DFT results

| crystal | system | functional | remark | result |
|---|---|---|---|---|
| the reaction Ti(C2H5)CpCl2* → TiCpCl2* + C2H5* on Al-terminated γ-TiAl(110) | - | rev-vdW-DF2 | the program warned about an electronic state; the barrier may be far too high, as the path may not begin at the reactant's lowest pose | Ti-C distance in the transition state (breaking bond) 3.27 Å; magnitude of the transition state's imaginary frequency (rigid slab) 158 cm-1; net Bader charge on the adsorbate in the transition state -0.70 e; zero-point correction to the forward barrier 0.00 eV |
| gaseous ClNO2⁻ | doublet, much stretched, anion of: nitryl chloride | ωB97X-D3(BJ) | - | zero-point energy 0.261 eV |
| low-density a-InGaZnO4 (ρ = 5.53 g/cm³) | O atom (bonded to 2 In and 1 Ga; 2.72 Å from the defect) at an O vacancy holding two H (charge 0; as two H on metals; the missing O was bonded to 4 In; nearest metals In at 2.1 Å, In at 2.3 Å, In at 2.3 Å, In at 2.5 Å and Zn at 3.5 Å) | HSE06 on r2SCAN geometries | such values missed their lab check; a learned potential made the glass; the structure isn't a minimum in HSE06 | quadrupole coupling C_Q of ¹⁷O 5.40 MHz |
| the Σ43 (335)[1-10] symmetric tilt grain boundary in bcc Mo | - | LAK + Landauer transport | the same calculation in r2SCAN missed its lab check | specific resistance 0.744 fΩ m²; mean electron reflection probability 46.2 %; Landauer conductance per area 0.6210 ×10¹⁵ S/m² |